Relaxed structures from a DFT study of Ga on P's site at the P core of the 90° Shockley partial in InP (F-43m)

They can include metastable forms and reference structures, such as a clean host or a free molecule. Learned potentials proposed many of the starting structures, and made any amorphous part.

The defect in the dipole's cell (GaIn288P287), relaxed in r2SCAN:
576
Lattice="20.4103 -20.5032 0.021 22.9027 20.5032 -0.0398 0 0 16.707" pbc="T T T"
P 11.418 -10.668 0.02
P 21.137 -7.257 0.002
P 28.286 -7.278 0.001
In 30.686 -6.452 0.025
In 8.95 -6.385 0.018
In 23.546 -6.397 0
P 30.747 -3.899 0.01
P 8.856 -3.825 0.02
P 23.69 -3.837 -0.005
In 3.965 -2.985 0.007
In 18.928 -2.985 -0.005
P 3.581 -0.438 0.035
P 22.071 2.988 -0.012
P 15.007 3.107 -0.01
In 17.385 3.907 -0.001
In 24.492 3.863 -0.016
P 17.444 6.447 0.008
P 24.601 6.418 -0.006
P 31.888 6.356 0.031
In 34.311 7.249 -0.009
In 19.836 7.288 -0.002
In 27.024 7.26 -0.003
P 12.651 9.797 -0.011
P 19.843 9.836 0.009
P 27.054 9.823 -0.005
In 15.046 10.641 0.036
In 22.237 10.7 -0.005
In 29.473 10.675 0.005
P 29.44 13.24 -0.014
P 22.182 13.256 -0.008
In 17.378 14.077 0.022
In 24.585 14.106 -0.018
P 24.458 16.663 -0.036
In 19.603 17.525 -0.019
P 37.652 -3.881 0.085
In 8.175 0.437 0.072
In 31.886 3.772 0.097
P 15.003 13.183 0.094
In 14.547 0.596 0.198
In 33.139 -3.104 0.281
P 33.776 -0.66 0.757
In 12.065 0.602 1.477
Ga 35.948 -0.59 1.722
P 12.757 -3.726 1.935
In 12.672 -6.308 2.031
P 29.985 -0.501 2.014
In 25.385 0.443 1.986
In 40.855 0.436 2.015
P 11.431 3.04 2.025
In 6.742 3.905 2.045
In 9.059 7.287 2.038
P 22.866 20.061 2.026
P 17.625 -17.509 2.079
In 20.031 -16.653 2.087
P 19.916 -14.096 2.087
P 27.079 -14.057 2.068
In 15.03 -13.265 2.095
In 22.318 -13.243 2.088
P 15.036 -10.683 2.091
P 22.284 -10.686 2.086
P 29.44 -10.681 2.079
In 31.853 -9.908 2.092
In 10.215 -9.771 2.114
In 17.463 -9.822 2.093
In 24.682 -9.823 2.088
P 31.829 -7.379 2.095
P 17.515 -7.254 2.098
P 24.713 -7.269 2.087
P 10.232 -7.183 2.103
In 19.942 -6.403 2.092
In 27.113 -6.424 2.086
P 27.209 -3.868 2.077
P 5.222 -3.823 2.106
P 20.094 -3.842 2.096
In 22.52 -2.968 2.079
In 29.607 -3.045 2.092
In 7.642 -2.928 2.143
In 15.283 -2.93 2.059
P 15.903 -0.442 2.115
P 22.937 -0.427 2.055
In 4.778 0.431 2.13
In 18.277 0.428 2.106
P 4.388 2.975 2.069
P 18.51 2.983 2.084
P 25.711 2.99 2.059
In 35.58 3.709 2.065
In 28.172 3.815 2.064
In 13.793 3.949 2.054
In 20.904 3.856 2.083
P 35.511 6.316 2.066
P 21.007 6.412 2.087
P 28.246 6.385 2.077
P 13.845 6.479 2.086
In 30.683 7.228 2.125
In 16.251 7.27 2.097
In 23.408 7.281 2.084
P 16.246 9.811 2.119
P 23.436 9.84 2.085
P 30.707 9.814 2.093
In 18.637 10.67 2.097
In 25.846 10.695 2.081
P 18.583 13.217 2.103
P 25.81 13.257 2.074
In 20.965 14.097 2.082
In 28.224 14.118 2.077
P 20.831 16.65 2.057
In 23.217 17.512 2.05
In 34.209 -6.548 2.23
P 33.051 2.862 2.225
In 36.492 -3.09 2.269
P 7.229 -0.387 2.259
P 34.141 -4.03 2.403
In 32.322 0.384 2.566
P 12.326 -0.428 3.852
In 37.137 0.353 3.964
In 11.638 -2.892 4.089
P 26.42 -0.44 4.137
P 39.63 -0.443 4.075
In 1.13 0.431 4.146
In 28.806 0.429 4.052
P 36.865 2.937 4.146
P 14.928 2.973 4.121
P 7.877 3.105 4.142
In 39.284 3.828 4.123
In 10.265 3.947 4.119
P 10.258 6.484 4.122
P 24.434 16.645 4.143
In 19.642 17.519 4.148
P 21.226 -17.521 4.177
In 23.619 -16.659 4.181
P 16.279 -14.108 4.175
P 23.506 -14.106 4.178
In 18.696 -13.25 4.174
In 25.896 -13.246 4.174
P 11.421 -10.684 4.192
P 18.676 -10.688 4.175
P 25.851 -10.698 4.176
In 28.246 -9.867 4.171
In 13.833 -9.772 4.17
In 21.088 -9.832 4.175
P 21.135 -7.273 4.175
P 28.242 -7.33 4.176
P 13.86 -7.185 4.152
In 30.656 -6.593 4.187
In 16.309 -6.367 4.182
In 23.54 -6.405 4.174
In 9.027 -6.247 4.192
P 30.625 -4.074 4.167
P 16.428 -3.802 4.191
P 23.676 -3.848 4.169
P 9.064 -3.637 4.197
In 3.932 -2.997 4.183
In 18.897 -2.966 4.179
In 26.082 -2.987 4.164
P 3.536 -0.454 4.166
P 19.354 -0.434 4.235
In 14.719 0.403 4.195
In 21.786 0.437 4.175
P 29.36 2.944 4.178
P 22.088 2.987 4.165
In 17.318 3.835 4.164
In 24.509 3.855 4.152
P 31.884 6.335 4.233
P 17.411 6.391 4.182
P 24.616 6.418 4.164
In 34.313 7.229 4.157
In 12.656 7.291 4.173
In 19.807 7.253 4.175
In 27.038 7.276 4.161
P 12.641 9.824 4.178
P 19.827 9.806 4.182
P 27.079 9.846 4.164
In 15.051 10.613 4.217
In 22.221 10.68 4.174
In 29.502 10.724 4.171
P 22.17 13.236 4.168
P 29.507 13.308 4.157
In 17.405 14.006 4.22
In 24.571 14.091 4.16
P 37.73 -3.964 4.28
In 31.87 3.747 4.309
P 15.024 13.145 4.269
In 8.359 0.589 4.378
In 32.921 -3.137 4.467
P 32.255 -0.638 5.083
In 10.846 0.592 5.634
P 30.183 -0.635 5.936
In 29.582 -3.124 6.239
P 36.173 -0.501 6.159
In 40.843 0.43 6.158
P 11.438 3.035 6.173
In 20.894 3.842 6.25
In 13.827 3.861 6.221
In 28.133 3.853 6.237
P 13.839 6.413 6.241
P 35.558 6.397 6.247
In 9.065 7.287 6.218
P 25.799 13.238 6.245
In 28.212 14.096 6.238
P 20.841 16.646 6.243
In 23.224 17.517 6.235
P 22.873 20.069 6.201
P 17.607 -17.519 6.259
In 20.018 -16.661 6.265
P 19.904 -14.103 6.268
P 27.084 -14.064 6.274
In 15.071 -13.228 6.262
In 22.309 -13.25 6.267
P 15.051 -10.657 6.255
P 22.276 -10.692 6.267
P 29.45 -10.674 6.261
In 31.856 -9.87 6.288
In 10.215 -9.774 6.276
In 17.476 -9.817 6.262
In 24.675 -9.83 6.262
P 17.525 -7.255 6.257
P 24.704 -7.276 6.265
P 31.846 -7.333 6.298
P 10.229 -7.185 6.274
In 19.949 -6.405 6.263
In 27.106 -6.447 6.267
In 12.667 -6.305 6.262
P 5.2 -3.853 6.26
P 27.186 -3.894 6.263
P 20.097 -3.848 6.258
P 12.738 -3.719 6.269
In 22.521 -2.977 6.26
In 36.516 -3.048 6.313
In 7.607 -2.93 6.257
In 15.243 -2.916 6.301
P 6.985 -0.441 6.297
P 22.929 -0.437 6.27
In 4.62 0.425 6.283
In 18.117 0.434 6.309
In 25.337 0.461 6.251
P 4.382 2.982 6.253
P 18.486 2.977 6.256
P 25.688 3.004 6.253
In 35.652 3.83 6.256
In 6.75 3.893 6.251
P 21 6.401 6.261
P 28.232 6.413 6.258
In 16.234 7.246 6.273
In 23.404 7.267 6.251
In 30.669 7.254 6.294
P 16.244 9.79 6.302
P 23.431 9.827 6.259
P 30.701 9.831 6.264
In 18.642 10.634 6.283
In 25.843 10.678 6.252
P 18.603 13.176 6.3
In 20.973 14.09 6.261
In 34.241 -6.521 6.368
P 15.654 -0.379 6.419
P 33.231 2.923 6.413
P 34.19 -3.98 6.477
In 33.87 0.438 6.777
P 10.568 -0.443 8.004
In 29.127 0.433 8.172
In 37.371 0.397 8.196
In 25.897 -13.203 8.349
In 13.839 -9.801 8.349
In 28.278 -9.816 8.347
P 13.888 -7.226 8.329
P 16.476 -3.842 8.348
P 23.689 -3.838 8.35
In 26.097 -2.958 8.342
In 11.268 -2.91 8.256
P 39.764 -0.454 8.289
P 26.633 -0.431 8.254
In 21.745 0.442 8.339
P 36.884 2.934 8.338
P 7.941 2.981 8.309
P 22.066 2.989 8.346
P 29.394 2.974 8.301
P 15.006 3.105 8.333
In 39.295 3.849 8.319
In 10.292 3.913 8.258
In 17.384 3.902 8.349
In 24.487 3.865 8.339
P 24.596 6.42 8.348
P 10.258 6.453 8.297
In 34.308 7.245 8.335
In 12.661 7.259 8.323
In 27.019 7.262 8.35
P 12.651 9.796 8.339
P 27.051 9.823 8.347
P 29.438 13.24 8.334
In 24.586 14.099 8.337
P 24.457 16.655 8.324
In 19.64 17.492 8.336
P 21.226 -17.521 8.356
In 23.618 -16.655 8.357
P 16.28 -14.092 8.357
P 23.514 -14.098 8.356
In 18.698 -13.239 8.357
P 11.416 -10.671 8.369
P 18.674 -10.677 8.356
P 25.875 -10.655 8.352
In 21.087 -9.823 8.355
P 21.134 -7.263 8.356
P 28.303 -7.264 8.355
In 8.947 -6.376 8.361
In 16.33 -6.398 8.35
In 23.544 -6.399 8.354
In 30.705 -6.429 8.375
P 30.782 -3.866 8.361
P 37.695 -3.931 8.393
P 8.851 -3.819 8.357
In 3.962 -2.989 8.357
In 18.922 -2.987 8.353
P 3.544 -0.448 8.41
P 19.334 -0.45 8.361
In 1.118 0.428 8.358
In 8.188 0.41 8.351
In 31.878 3.769 8.444
P 17.444 6.442 8.361
P 31.885 6.353 8.38
In 19.838 7.278 8.357
P 19.846 9.825 8.375
In 15.046 10.633 8.387
In 22.238 10.692 8.351
In 29.471 10.675 8.354
P 15.007 13.178 8.444
P 22.184 13.247 8.352
In 17.395 14.028 8.37
In 14.55 0.597 8.547
In 33.189 -3.088 8.634
P 33.934 -0.617 9.231
In 12.04 0.627 9.766
P 35.993 -0.628 10.104
P 12.741 -3.707 10.29
P 30.036 -0.498 10.34
In 25.383 0.446 10.34
P 11.435 3.06 10.347
P 17.632 -17.506 10.439
In 20.038 -16.647 10.444
P 19.914 -14.093 10.443
P 27.093 -14.068 10.423
In 15.027 -13.267 10.446
In 22.317 -13.238 10.441
P 15.034 -10.685 10.443
P 22.286 -10.682 10.44
P 29.451 -10.677 10.431
In 31.863 -9.894 10.441
In 17.461 -9.826 10.446
In 24.685 -9.82 10.441
P 31.846 -7.359 10.447
P 24.72 -7.266 10.439
P 10.229 -7.178 10.447
In 19.941 -6.406 10.445
In 27.12 -6.42 10.438
In 12.668 -6.294 10.385
P 27.224 -3.863 10.427
In 22.519 -2.968 10.433
In 29.623 -3.039 10.443
In 15.272 -2.939 10.415
P 22.937 -0.428 10.412
In 40.857 0.446 10.402
P 4.406 2.978 10.421
P 18.499 2.981 10.441
P 25.708 2.992 10.413
In 35.549 3.719 10.419
In 28.167 3.819 10.418
In 6.767 3.891 10.368
In 20.897 3.853 10.442
In 13.798 3.961 10.39
P 35.506 6.32 10.414
P 21.004 6.408 10.448
P 28.243 6.388 10.43
P 13.846 6.488 10.433
In 9.07 7.289 10.38
In 16.254 7.273 10.448
In 23.405 7.279 10.441
P 23.435 9.837 10.444
P 30.705 9.817 10.442
In 25.846 10.692 10.437
P 25.81 13.253 10.43
In 20.97 14.091 10.442
In 28.225 14.113 10.427
P 20.837 16.645 10.43
In 23.224 17.51 10.411
P 22.859 20.058 10.403
In 10.212 -9.766 10.458
P 17.514 -7.257 10.451
P 5.221 -3.827 10.457
P 20.093 -3.845 10.45
In 36.514 -3.133 10.493
In 7.643 -2.948 10.483
P 15.857 -0.442 10.496
In 4.779 0.433 10.466
In 18.245 0.428 10.478
In 30.678 7.233 10.472
P 16.248 9.815 10.472
In 18.639 10.672 10.46
P 18.584 13.222 10.473
In 34.228 -6.536 10.579
P 7.244 -0.4 10.566
P 33.035 2.882 10.585
P 34.164 -4.002 10.759
In 32.347 0.409 10.969
P 12.182 -0.393 12.206
In 11.608 -2.899 12.445
P 39.568 -0.427 12.413
In 28.828 0.424 12.381
In 37.069 0.426 12.359
In 10.309 3.963 12.444
P 21.243 -17.517 12.528
In 23.634 -16.652 12.529
P 16.277 -14.099 12.528
P 23.512 -14.101 12.529
In 18.696 -13.246 12.529
In 25.903 -13.247 12.522
P 11.417 -10.667 12.538
P 18.676 -10.685 12.528
P 25.857 -10.698 12.526
In 28.253 -9.867 12.523
In 13.832 -9.766 12.52
In 21.089 -9.83 12.528
P 21.138 -7.272 12.527
P 28.248 -7.329 12.528
P 13.859 -7.179 12.501
In 30.662 -6.592 12.542
In 16.311 -6.368 12.535
In 23.543 -6.403 12.524
In 9.025 -6.269 12.543
P 30.641 -4.072 12.515
P 16.428 -3.803 12.544
P 23.682 -3.847 12.518
P 9.054 -3.659 12.543
In 3.941 -3.001 12.537
In 18.897 -2.968 12.532
In 26.088 -2.986 12.512
P 3.568 -0.453 12.519
P 26.439 -0.439 12.478
In 1.157 0.436 12.501
In 21.783 0.436 12.529
P 29.359 2.945 12.527
P 14.909 2.984 12.474
P 22.086 2.985 12.521
P 36.854 2.978 12.486
P 7.918 3.124 12.498
In 17.311 3.835 12.52
In 39.29 3.841 12.477
In 24.507 3.855 12.507
P 17.406 6.392 12.537
P 24.616 6.417 12.52
P 10.265 6.494 12.474
In 12.665 7.303 12.522
In 19.803 7.256 12.533
In 27.038 7.273 12.517
In 34.304 7.25 12.5
P 12.645 9.836 12.529
P 19.826 9.811 12.545
P 27.079 9.843 12.519
In 22.222 10.681 12.532
In 29.501 10.719 12.525
P 22.171 13.238 12.531
P 29.504 13.303 12.511
In 24.574 14.091 12.516
P 24.44 16.647 12.504
In 19.628 17.536 12.504
P 37.689 -3.882 12.609
P 19.347 -0.435 12.59
In 14.642 0.424 12.551
P 31.878 6.354 12.582
In 15.056 10.625 12.569
P 15.028 13.16 12.624
In 17.391 14.068 12.566
In 8.273 0.616 12.675
In 31.857 3.772 12.67
In 32.93 -3.125 12.838
P 32.244 -0.634 13.427
In 10.972 0.626 14.17
P 30.175 -0.642 14.284
P 36.135 -0.452 14.511
In 40.838 0.442 14.496
P 11.428 3.089 14.548
P 22.876 20.075 14.535
P 17.615 -17.505 14.603
In 20.027 -16.656 14.612
P 19.908 -14.098 14.619
P 27.091 -14.063 14.623
In 15.072 -13.215 14.616
In 22.312 -13.247 14.618
P 22.278 -10.689 14.619
P 29.453 -10.676 14.614
P 15.053 -10.646 14.604
In 31.858 -9.869 14.644
In 10.217 -9.775 14.633
In 17.479 -9.811 14.615
In 24.675 -9.828 14.611
P 17.529 -7.251 14.609
P 24.703 -7.276 14.615
P 10.23 -7.186 14.632
In 19.953 -6.404 14.614
In 27.105 -6.449 14.617
In 12.669 -6.307 14.614
P 27.184 -3.897 14.611
P 5.21 -3.846 14.618
P 20.102 -3.848 14.608
P 12.737 -3.715 14.614
In 29.582 -3.136 14.589
In 7.63 -2.965 14.615
In 22.526 -2.977 14.61
P 22.943 -0.439 14.613
In 4.669 0.438 14.62
In 25.352 0.458 14.595
P 4.399 2.988 14.601
P 18.48 2.977 14.61
P 25.691 3.002 14.605
In 20.89 3.841 14.603
In 28.136 3.848 14.593
In 6.765 3.897 14.623
In 13.847 3.878 14.589
In 35.634 3.881 14.596
P 13.837 6.426 14.598
P 21 6.401 14.615
P 28.236 6.41 14.613
P 35.55 6.438 14.588
In 9.072 7.287 14.577
In 16.237 7.256 14.629
In 23.406 7.268 14.607
P 23.435 9.828 14.614
P 30.702 9.834 14.62
In 18.632 10.668 14.632
In 25.847 10.68 14.607
P 18.583 13.218 14.647
P 25.805 13.242 14.601
In 20.963 14.108 14.614
In 28.219 14.097 14.595
P 20.823 16.665 14.6
In 23.214 17.524 14.587
P 31.846 -7.335 14.655
In 34.238 -6.514 14.726
In 36.499 -2.993 14.693
In 15.246 -2.914 14.651
P 7.075 -0.445 14.663
In 18.1 0.434 14.655
In 30.669 7.258 14.654
P 16.242 9.801 14.656
P 34.188 -3.978 14.839
P 15.624 -0.371 14.756
P 33.223 2.95 14.755
In 33.807 0.458 15.136
P 10.543 -0.466 16.443
In 29.13 0.428 16.53
In 11.28 -2.945 16.619
P 26.634 -0.433 16.606
P 39.749 -0.424 16.604
In 37.35 0.505 16.58
P 36.9 3.043 16.645
P 21.226 -17.523 16.702
In 23.617 -16.659 16.711
P 16.296 -14.058 16.709
P 23.512 -14.101 16.705
In 18.712 -13.22 16.711
In 25.892 -13.204 16.699
P 18.681 -10.662 16.709
P 25.868 -10.659 16.701
In 13.842 -9.801 16.703
In 21.094 -9.816 16.708
In 28.27 -9.826 16.7
P 13.892 -7.228 16.679
In 16.333 -6.396 16.701
P 16.48 -3.84 16.696
In 26.098 -2.96 16.694
P 19.348 -0.45 16.691
In 1.136 0.426 16.69
In 21.758 0.441 16.679
P 7.936 2.997 16.69
P 29.401 2.971 16.656
In 10.29 3.924 16.666
In 39.316 3.889 16.664
P 10.257 6.46 16.662
In 12.663 7.262 16.688
